DFT results

ZnTe (F-43m) with In on 6.25% of the Zn sites (1.1×10²¹ cm⁻³), periodic array of neutral dopants, at the undoped r2SCAN+rVV10 lattice, no spin-orbit coupling by TASK on r2SCAN geometries (remark: not checked against measurements) → calculated average majority-spin in-gap impurity band energy relative to the VBM 1.93 eV, calculated E_bottom(in-gap impurity band, majority spin) − EV 1.64 eV, calculated top of the spin-up (majority) in-gap impurity band, referenced to the valence band top 2.00 eV, occupancy of the majority-spin in-gap impurity band 100 %, dopant (In) contribution to the spin-majority defect band in the gap 28 %, contribution from the neighbours of In to the impurity band in the band gap (majority spin) 56 %